DFT results

BaPtAs2 (Cmcm, #63), r2SCAN structure, axes c < a < b; r²SCAN + Boltzmann transport with a constant relaxation time (remark: this method missed its lab check on Hall coefficients for a constant mean free path; so anisotropic that a polycrystal's value can lie far from the mean); ordinary low-field Hall coefficient R_H for B ∥ a at 295 K (negative for electrons) -3.34 ×10⁻¹⁰ m³/C; weak-field ordinary Hall coefficient at 295 K with the magnetic field along the b axis 0.983 ×10⁻¹⁰ m³/C; ordinary weak-field Hall coefficient at 295 K with the field along the c axis (negative for electron-like carriers) 7.69 ×10⁻¹⁰ m³/C; orientationally averaged weak-field ordinary Hall coefficient at 295 K 1.78 ×10⁻¹⁰ m³/C
CH3CH(CH)OH adsorbate on Co(0001); optB88-vdW//rev-vdW-DF2 (remark: the same calculation in rev-vdW-DF2 missed its lab check); formation energy relative to CH4(g), H2O(g) and H2(g) 2.45 eV
SF4 on the Ru(0001) surface covered by one monolayer of H occupying fcc threefold hollows, coverage 0.99 per nm², intact; vdW-DF2 (remark: not checked against measurements); ΔE_ads (negative means binding) -0.27 eV
amorphous InGaZnO4 (cooled at 270 K/ps), Zn atom (bonded to 4 O; 2.57 Å from the defect) at interstitial H (charge -1; as H on metal; nearest metals Zn at 1.7 Å, In at 1.9 Å, Zn at 2.6 Å, Ga at 2.8 Å and Ga at 3.0 Å); HSE06 on r²SCAN geometries (remark: such values missed their lab check; a learned potential made the glass; usually not the lowest form at this charge; the sign means little, as η is near 1); ⁶⁷Zn NMR quadrupolar coupling parameter C_Q 16.7 MHz
(001)Si/SiO2 structure (model no. 3), Si vacancy (charge -2; 8.8 Å into the Si from the interface; nearest its centre are Si at 1.0 Å, Si at 2.1 Å and Si at 2.1 Å) in a stack; PBEsol on HSE06 geometries (remark: atoms' shifts narrowly missed their lab check; one small model of the interface; the carrier is trapped on other atoms nearby); defect-induced initial-state Si 2p core-level shift for one atom 3.6 Å from the defect center -0.36 eV; change in Si 2p binding energy on introducing the defect (initial-state model, single-atom value, 3rd highest among 3 kinds of site 3.7 Å from the defect centre) -0.93 eV; initial-state contribution to the defect-induced Si 2p binding-energy shift ΔE_B of an individual atom 3.7 Å from the defect center (algebraically 2nd highest of 3 distinct shifts at that distance) -0.39 eV; defect-induced initial-state Si 2p binding-energy shift for one atom 3.7 Å from the defect center (highest value among 3 site types at that distance) -0.33 eV; mean initial-state Si 2p core-level shift (CLS) in binding energy due to the defect for 4 atoms at 3.8 Å from its centre -0.61 eV; mean initial-state Si 2p core-level shift (CLS) in binding energy due to the defect for 2 atoms at 3.9 Å from its centre -0.61 eV
dissociative electron attachment to gas-phase RuS3 yielding S⁻ and RuS2; CCSD(T)//ωB97X-D3(BJ) (remark: not checked against measurements; some of this molecule's thresholds have a large triples correction; a ground state's spin is unsure); thermochemical onset at 0 K 2.06 eV
rutile stannic oxide, In on the Sn site (InSn); DD-RSH-CAM; nearest-neighbour In–O distance, charge state +1 2.01 Å; Δr(In) from the lattice site, q = +1 0.33 Å; nearest-neighbour In–O distance, charge state 0 2.08 Å; Δr(In) from the lattice site, q = 0 0.14 Å; nearest-neighbour In–O distance, charge state -1 2.14 Å; Δr(In) from the lattice site, q = -1 0.00 Å
amorphous Al2O3 with 7.2 OH per nm², reaction O-[C4H12NSi]* + HfCl4 → O-HfCl3* + [C4H12NSi]Cl at a full inhibitor layer of bis(dimethylamino)dimethylsilane (bound by SiMe2(NMe2)2 + H* → SiC4H12N* + C2H7N; 1.8 per nm²), less one molecule per cell,, 1.11 nm² cell, gas at 10 Pa; transition-state theory on r²SCAN+rVV10 (remark: not checked against measurements; an unconfirmed saddle; one patch of a glass that a learned potential made; the slab has a lower form; with estimated vibrations); log10(A / s⁻¹) for the reaction from the adsorbed state at 250 °C 13.1; base-10 logarithm of the unimolecular rate constant from the adsorbed state in s⁻¹ at 250 °C -13.1
amorphous indium gallium zinc oxide with an atomic ratio of In:Ga:Zn = 3:1:2, O atom (bonded to 3 In and 1 Zn; 3.17 Å from the defect) at an O vacancy (charge 0; the missing O was bonded to 2 In and 1 Ga; nearest metals In at 1.7 Å, In at 2.3 Å, Ga at 2.4 Å, Ga at 3.1 Å and Zn at 3.5 Å); DFT (r2SCAN) (remark: not checked against measurements; a learned potential made the glass; it may ionize in a larger cell; with the core hole its sign may differ); O 1s binding energy shift without final-state effects, relative to the O average in the defect-free film -0.10 eV; change in the atom's initial-state O 1s binding energy on introducing the defect -0.19 eV
the gas-phase dissociative electron attachment e⁻ + CHF3 → CF3⁻ + H; PBE0-D3(BJ)//ωB97X-D3(BJ) (remark: not checked against measurements); thermochemical onset at 0 K 2.82 eV
Si (Fd-3m), in biaxial tension in (110), equal strains in the plane, free along its normal; DFT-PBEsol (remark: not checked against measurements); first-peak true stress of the perfect crystal in biaxial tension 17.8 GPa; biaxial engineering strain ε_peak corresponding to the peak stress 18 %
Si(001)/nitrided SiO2/HfO2 stack, O atom (bonded to 2 Si at 1.61 to 1.69 Å with an angle of 133°; 1.6 Å from the defect's centre; at the Si/SiO2 interface at the channel's upper face) at a Si dangling bond (backed by two Si and one O) (charge +1; 0.9 Å into the Si from the Si/SiO2 interface at the channel's upper face) in a stack; HSE06 ΔSCF (remark: atoms' shifts narrowly missed their lab check; one small model of the interface); O 1s XPS chemical shift from the mean line inside the amorphous SiO2 on the top face of the channel in the defect-free stack -0.10 eV
reaction Mo((CH3)3CN)2(N(CH3)2)2* → Mo((CH3)3CN)2(CH3NCH2)(N(CH3)2)* + H* on Mo/N-terminated β-Mo2N(001); harmonic transition-state theory on rev-vdW-DF2 (remark: this method missed its lab check on barriers; the program warned about an electronic state); lg(k_fwd/s⁻¹) at 200 °C 5.5; lg(k_fwd/s⁻¹) at 300 °C 6.7; lg(k_fwd/s⁻¹) at 400 °C 7.6; common logarithm of the rate constant of the back reaction in s⁻¹ per site, at 300 °C and unit coverages 4.7; reactive sticking coefficient at 300 °C (log10) 0.0
tetragonal barium titanium oxide, Ni on the Ti site (NiTi); r²SCAN with HSE06 band edges (remark: the perfect host is probably unstable at 0 K; such peaks were too low in GaN; this method missed its lab check on levels); peak photon energy emitted if electron capture by the 0 charge state is radiative 1.11 eV
rutile TiO2 with 2 Lu for Ti and 1 O vacancy in 12 formula units, lowest arrangement found, stress-free, space group Pm; DFT (LDA) (remark: not checked against measurements; the rutile cell can't hold a distortion that may lower it; 4f levels left out); calculated VBM–CBM gap 1.91 eV
anatase-phase TiO2 with 1 Ti replaced by Dy and 1 O replaced by F in a cell of 8 formula units, lowest arrangement found, stress-free; HSE06 on r²SCAN+rVV10 geometries (remark: the same calculation in r2SCAN+rVV10 missed its lab check; the anatase cell is probably only metastable; these methods wrongly put other TiO2 phases below rutile); energy difference ΔE relative to the rutile structure -113.1 meV per formula unit
Ti(CH3)Cl* → TiCl* + CH3* on the Si-terminated C49-TiSi2(021) surface (a < c < b); RPBE//rev-vdW-DF2 (remark: the barrier may be too low, as DFT didn't follow the whole path); forward activation barrier from the adsorbed reactant 0.05 eV
tantalum monoarsenide (I41md, #109), free-standing 0.44 nm diameter [100] nanowire, 3 atoms per repeat, as TaAs2, 300 K, current along the wire; PBEsol on rescaled r²SCAN geometries (remark: not checked against measurements; the relaxation wasn't fully converged; very sensitive to the Fermi level); ballistic conductance G_b with E_F shifted by -0.2 eV 2.96 G₀; ballistic conductance G_b with E_F shifted by -0.1 eV 2.56 G₀; ballistic conductance G_b with E_F shifted by +0.1 eV 0.963 G₀; ballistic conductance G_b with E_F shifted by +0.2 eV 0.744 G₀
neutral Ne atom interacting with a neutral Mn atom in vacuum, lowest electronic state found, head-on collision, by centre-of-mass energy; scalar-relativistic Hartree-Fock (remark: not checked against measurements); distance of closest approach at 1 eV 2.098 Å; distance of closest approach at 3 eV 1.692 Å; distance of closest approach at 10 eV 1.378 Å; distance of closest approach at 30 eV 1.128 Å; distance of closest approach at 100 eV 0.831 Å; distance of closest approach at 300 eV 0.589 Å
cubic diamond (carbon), substitutional O neighboring substitutional As (OC–AsC), in its lowest form at each charge; hybrid DFT (HSE06); hydrostatic strain-induced shift in formation energy for charge state q = +1 at ΔV/V = -1.5%, with E_F at the valence band maximum 544 meV; hydrostatic strain-induced shift in formation energy for charge state q = +1 at ΔV/V = +1.5%, with E_F at the valence band maximum -532 meV; formation energy relative to the unstrained crystal at -2% biaxial strain in the (001) plane, most stable orientation, defect charge +1, Fermi energy at the valence band edge 729 meV; formation energy relative to the unstrained crystal at +2% biaxial strain in the (001) plane, most stable orientation, defect charge +1, Fermi energy at the valence band edge -1308 meV; change in defect formation energy at -1% strain under uniaxial stress along [110] for charge state +1, most favorable orientation, Fermi level at the VBM 82 meV; change in defect formation energy at +1% strain under uniaxial stress along [110] for charge state +1, most favorable orientation, Fermi level at the VBM -424 meV
amorphous In-Ga oxide (In:Ga = 1:1), In atom (bonded to 6 O; to 7 O without the defect; 2.89 Å from the defect) at interstitial H (charge -1; as a hydroxyl; nearest metals In at 2.4 Å, In at 2.5 Å, Ga at 2.8 Å, In at 2.9 Å and In at 3.0 Å); HSE06 on r²SCAN geometries (remark: such values missed their lab check, which had only other elements; a learned potential made the glass; it may ionize in a larger cell; metals trap two of the electrons, and in HSE06 such forms are almost never as stable as charge +1; includes a lasting rearrangement of the glass); ¹¹⁵In NMR quadrupolar coupling parameter C_Q 101 MHz
gas-phase reaction SiMe3(SiH3) → SiMe2(SiH3) + Me; ωB97M(2)//PBE0-D3(BJ); BDE at 298 K 376.3 kJ/mol
wurtzite Al0.67Sc0.33N with B on 16.7% of the cation sites, (0001) film at +1% biaxial strain, one quasi-random Al24Sc16B8N48 cell, single domain; r²SCAN+rVV10 (remark: not checked against measurements); elastic stiffness C11 266 GPa; elastic stiffness C12 137 GPa; elastic stiffness C13 118 GPa; elastic stiffness C33 185 GPa; elastic stiffness C44 100 GPa
Al in place of Zn at the 180° domain wall on (11-20) in wurtzite ZnO, the armchair inversion boundary, charge +1, one defect per 116 Å² of wall, wall moving held flat; r²SCAN on r²SCAN+rVV10 geometries (remark: not checked against measurements); total barrier to moving the same area of domain wall with no defect present 0.966 eV
BaNiO3-type barium titanium selenide, r2SCAN structure; r²SCAN + Boltzmann transport with a constant mean free path (remark: this method missed its lab check; without dispersion, so weakly bound layers or chains may lie too far apart; the bands' parts of the mean Hall coefficient nearly cancel, so unequal scattering could change even its sign; so anisotropic that a polycrystal's value can lie far from the mean); ordinary low-field Hall coefficient R_H for B ∥ a at 295 K (negative for electrons) -45.1 ×10⁻¹⁰ m³/C; ordinary weak-field Hall coefficient at 295 K with the field along the c axis (negative for electron-like carriers) 118 ×10⁻¹⁰ m³/C; orientationally averaged weak-field ordinary Hall coefficient at 295 K 9.29 ×10⁻¹⁰ m³/C
dissociation of adsorbed CO into C and O adatoms on Rh(211) at an initial O coverage of 7.5 nm⁻², 1.07 nm² cell; RPBE//rev-vdW-DF2 (remark: the layer rearranges into a higher form than its reference, and a lower one may exist; the barrier may be too low, as DFT didn't follow the whole path); forward activation barrier from the adsorbed reactant 3.19 eV; reverse activation barrier from the separately adsorbed products 1.63 eV; TS energy vs. gas-phase reactant 1.97 eV; change in apparent activation energy relative to the clean surface, both measured from the gas phase 1.66 eV
W on Al's site in a stack of amorphous Al2O3 between W(110) electrodes with 6.2 more O per nm², 2.4 Å from the electrode's outer plane at interface 1, at a site bonded to 4 O, 8.8×10¹³ per cm²; DFT-PBEsol (remark: one site in one model; includes another atom's leaving its site; another form of the defect shifts it differently; only its sign was checked against measurements); change in n-type Schottky barrier height, ΔSBH_n (positive with rising EWF) 0.75 eV
O(2×1)/Mo(110) with threefold-hollow adsorption at θ_O = 0.5, Cl atom (bonded to Ta, and to 2 Mo of the surface; one of 2 alike) of intact adsorbed TaCl5, coverage 0.89 per nm²; PBEsol ΔSCF on r²SCAN+rVV10 geometries (remark: its lab check passed, but had no case like this; at best metastable, as a reacted form is lower); BE(Cl 2p3/2) relative to the Fermi edge with single-line experimental calibration 198.94 eV
gas-phase dissociative electron attachment e⁻ + i-C3F7 → C3F6⁻ + F, parent molecule: heptafluoroisopropyl radical; ωB97M-V//ωB97X-D3(BJ) (remark: not checked against measurements); thermochemical onset at 0 K 2.55 eV
amorphous indium gallium zinc oxide with an atomic ratio of In:Ga:Zn = 1:3:2, O atom (bonded to 2 In and 1 Ga at 1.82 to 2.09 Å), defect-free, quenched sample 3; r²SCAN with semicore states (remark: such values missed their lab check; a learned potential made the glass); ¹⁷O quadrupole coupling constant (C_Q) 4.29 MHz
single Au atom on freestanding graphene with an alternating N/O-substituted divacancy of 4 rim atoms; r²SCAN+rVV10 (remark: this method missed its lab check); binding energy at the global-minimum site with respect to the free atom, positive if bound 0.88 eV; saddle-point energy for passing through, measured from the free-atom limit 0.01 eV; energy relative to bulk Au at its deepest site 2.94 eV; transition-state energy of through-layer migration, bulk gold as reference 3.82 eV; most favorable site energy, adatom on the perfect sheet as reference -0.37 eV; energy relative to an adatom on the pristine sheet at the transition state for passing through 0.51 eV
amorphous indium gallium zinc oxide with an atomic ratio of In:Ga:Zn = 10:1:1, In atom (bonded to 5 O; 3.81 Å from the defect) at an O vacancy (charge +2; the missing O was bonded to 3 In; nearest metals In at 1.9 Å, In at 2.2 Å, In at 2.6 Å, In at 3.5 Å and In at 3.7 Å); LAK on r²SCAN geometries (remark: such values missed their lab check, which had only other elements; a learned potential made the glass; the structure isn't a minimum in HSE06; includes a lasting rearrangement of the glass; the sign means little, as η is near 1); ¹¹⁵In NMR quadrupolar coupling parameter C_Q -201 MHz